First-principles data

a missing O atom near the SiO2-on-4H-SiC interface on the polar faces (model 3) (2.3 Å into amorphous SiO2 from interface 2 (C face, (000-1), of 4H-SiC), site bonded to 2 Si) was studied in r²SCAN (remark: one site in one model; one charge is only metastable; the same calculation in HSE06 missed its lab check), where its (+2/+1) charge transition level above the VBM of 4H-SiC equals -0.32 eV, its (+2/0) charge transition level above the VBM of 4H-SiC equals -0.71 eV and its (+1/0) charge transition level above the VBM of 4H-SiC equals -1.11 eV.